DFT results

Calculations on Cd2BiSbAs2O10 [P1] with DFT-HSE06 yield an onset of strong absorption (10 per μm) of 4.949 eV, a reflectance at 589 nm of 11.28 %, a refractive index at 589 nm of 2.012, an extinction coefficient at 589 nm of 0.000, a refractive index at 193 nm of 2.242 and an extinction coefficient at 193 nm of 0.921.
Calculations on Ca2MgV2O8 [R-3m] with DFT-r2SCAN yield an onset of strong absorption (10 per μm) of 4.090 eV, a reflectance at 589 nm of 13.70 %, a refractive index at 589 nm of 2.175, an extinction coefficient at 589 nm of 0.000, a refractive index at 193 nm of 1.950 and an extinction coefficient at 193 nm of 0.937.
With DFT-PBEsol, we obtain for CdMg2Zn2O5 [C2] an onset of strong absorption (10 per μm) of 2.760 eV, a reflectance at 589 nm of 13.49 %, a refractive index at 589 nm of 2.101, an extinction coefficient at 589 nm of 0.313, a refractive index at 193 nm of 2.044 and an extinction coefficient at 193 nm of 0.607.
Calculations on B2CS [I-42d] with PBEsol+D3(BJ) yield an onset of strong absorption (10 per μm) of 3.931 eV, a reflectance at 589 nm of 25.07 %, a refractive index at 589 nm of 3.006, an extinction coefficient at 589 nm of 0.002, a refractive index at 193 nm of 4.003 and an extinction coefficient at 193 nm of 2.229.
Calculations on FeOsIn6 [Pmn21] with DFT-PBEsol yield an onset of strong absorption (10 per μm) of 0.724 eV, a reflectance at 589 nm of 49.70 %, a refractive index at 589 nm of 4.936, an extinction coefficient at 589 nm of 2.004, a refractive index at 193 nm of 0.732 and an extinction coefficient at 193 nm of 2.433.
Calculations on Ge3Si3N8 [P-6] with DFT-r2SCAN yield an onset of strong absorption (10 per μm) of 5.331 eV, a reflectance at 589 nm of 12.88 %, a refractive index at 589 nm of 2.119, an extinction coefficient at 589 nm of 0.000, a refractive index at 193 nm of 2.654 and an extinction coefficient at 193 nm of 0.549.
With sX-LDA, we obtain for PtS2 [P63mc] an onset of strong absorption (10 per μm) of 1.822 eV, a reflectance at 589 nm of 46.87 %, a refractive index at 589 nm of 4.881, an extinction coefficient at 589 nm of 1.470, a refractive index at 193 nm of 2.023 and an extinction coefficient at 193 nm of 1.105.
With PBE0, we obtain for Ca6SnSiO2 [P4/mmm] an onset of strong absorption (10 per μm) of 1.168 eV, a reflectance at 589 nm of 31.94 %, a refractive index at 589 nm of 3.123, an extinction coefficient at 589 nm of 1.163, a refractive index at 193 nm of 1.249 and an extinction coefficient at 193 nm of 1.819.
With MGGAC, we obtain for LiRhSe2 [P-3m1] an onset of strong absorption (10 per μm) of 1.587 eV, a reflectance at 589 nm of 37.52 %, an extinction coefficient at 589 nm of 1.399 and a refractive index at 193 nm of 2.009.
With SCAN0, we obtain for Sr2TeSeV4O16 [C2/m] an onset of strong absorption (10 per μm) of 3.877 eV, a reflectance at 589 nm of 13.96 %, a refractive index at 589 nm of 2.193, an extinction coefficient at 589 nm of 0.000, a refractive index at 193 nm of 2.171 and an extinction coefficient at 193 nm of 1.017.
With DFT-HSE06, we obtain for MgZnHf2N4 [C2] an onset of strong absorption (10 per μm) of 4.623 eV, a reflectance at 589 nm of 16.19 %, a refractive index at 589 nm of 2.346, an extinction coefficient at 589 nm of 0.000, a refractive index at 193 nm of 2.699 and an extinction coefficient at 193 nm of 1.405.
With DFT-HSE06, we obtain for Cu2CdGeSe3S [Cm] an onset of strong absorption (10 per μm) of 2.045 eV, a reflectance at 589 nm of 30.62 %, a refractive index at 589 nm of 3.379, an extinction coefficient at 589 nm of 0.552, a refractive index at 193 nm of 2.245 and an extinction coefficient at 193 nm of 1.809.